- three-coordinated O vacancy next to the Sr dopant in HfO₂ (Δμ(O) = −2 eV): VASP (PBEsol, Makov-Payne) thermal trap depth of the first electron 0.977 eV, defect relaxation energy for the first captured electron 0.970 eV, binding energy E_bind 1.79 eV
- PbSb2O6-type SrSb2O6 (space group P-31m): r2SCAN E_form -2.08 eV per atom
- Cu6Ga4S9 (space group Cm): LDA atomic volume 17.2 Å³ per atom
- LaPtGe₃ (space group I4mm): r2SCAN E_form -0.80 eV per atom